DFT results

- (010) monoclinic Sc3InAlN5 surface (space group #8), 8.9 Å film: PBEsol E_surf 1.1 J m⁻²
- (110) cubic indium monobismuthide surface (space group #216), 9.7 Å film: PBE E_surf 0.3 J m⁻²
- (001) monoclinic AuCuAl2 surface (space group #11), 12.6 Å film: PET-MAD-S 1.6 (machine-learned potential) E_surf 1.4 J m⁻²
- (11-20) rhombohedral Sc3InN4 surface (space group #166), 4.8 Å film: PBEsol E_surf 2.8 J m⁻²
- CsNaAu2 (space group P4/mmm), (110) surface, 5.6 Å film: SevenNet-l3i5 (machine-learned potential) E_surf 0.1 J m⁻²
- (001) orthorhombic Ir2Co3 surface (space group #71), 19.4 Å film: PET-OMat-S (machine-learned potential) E_surf 2.6 J m⁻²
- (111) antifluorite dimagnesium stannide surface, 11.8 Å film: revPBE (remark: doubtful: it includes the strain energy of another functional's geometry) E_surf 0.4 J m⁻²
- (010) alpha-PbO2-type germanium oxide surface, 5.4 Å film: rigid-ion Morse (force field) E_surf 1.3 J m⁻²
- (110) cubic CoFe surface (space group #221), 9.9 Å film: PBEsol E_surf 2.6 J m⁻²
- (11-20) trigonal NiCuAl surface (space group #156), 4.0 Å film: PBE (remark: doubtful: it includes the strain energy of another functional's geometry) E_surf 1.6 J m⁻²
- (110) tetragonal CeHfN2 surface (space group #123), 7.1 Å film: PBEsol E_surf 1.0 J m⁻²
- LaPtGe (space group I41md), (110) surface, 6.1 Å film: PBE E_surf 1.0 J m⁻²